Ge$_{11}$Te$_{71}$Se$_{18}$ glass (at.%) / r2SCAN+rVV10 (remark: a learned potential made the glass; this method failed its lab check; its conductivities tend to be low) / AF thermal conductivity at 300 K: 0.128 W/m·K / α(300 K): 0.111 mm²/s
(Sc$_2$O$_3$)$_{0.191}$(TiO$_2$)$_{0.355}$(ZrO$_2$)$_{0.329}$(La$_2$O$_3$)$_{0.125}$ glass / r2SCAN+rVV10 (remark: a learned potential made the glass; this method failed its lab check; its conductivities tend to be low) / AF thermal conductivity at 300 K: 0.964 W/m·K / α(300 K): 0.391 mm²/s
(SiO$_2$)$_{0.734}$(Al$_2$O$_3$)$_{0.107}$(P$_2$O$_5$)$_{0.077}$(MgO)$_{0.083}$ glass / r2SCAN+rVV10 (remark: a learned potential made the glass; this method failed its lab check; its conductivities tend to be low) / AF thermal conductivity at 300 K: 0.892 W/m·K / α(300 K): 0.510 mm²/s
Ge$_{20}$As$_{46}$Se$_{34}$ glass (at.%) / r2SCAN+rVV10 (remark: a learned potential made the glass; this method failed its lab check; its conductivities tend to be low) / AF thermal conductivity at 300 K: 0.160 W/m·K / α(300 K): 0.112 mm²/s
(TiO$_2$)$_{0.675}$(Nb$_2$O$_5$)$_{0.25}$(HfO$_2$)$_{0.075}$ glass / r2SCAN+rVV10 (remark: a learned potential made the glass; this method failed its lab check; its conductivities tend to be low) / AF thermal conductivity at 300 K: 0.988 W/m·K / α(300 K): 0.405 mm²/s
Hf$_{0.5}$Y$_{0.33}$Zr$_{0.17}$O$_{1.29}$N$_{0.36}$ glass / r2SCAN+rVV10 (remark: a learned potential made the glass; this method failed its lab check; its conductivities tend to be low) / AF thermal conductivity at 300 K: 0.847 W/m·K / α(300 K): 0.347 mm²/s
amorphous Zr61Ti39 oxide / r2SCAN+rVV10 (remark: a learned potential made the glass; this method failed its lab check; its conductivities tend to be low) / AF thermal conductivity at 300 K: 1.09 W/m·K / α(300 K): 0.417 mm²/s
Ge$_{34}$Te$_{42}$Se$_{24}$ glass (at.%) / r2SCAN+rVV10 (remark: a learned potential made the glass; this method failed its lab check; its conductivities tend to be low) / AF thermal conductivity at 300 K: 0.135 W/m·K / α(300 K): 0.109 mm²/s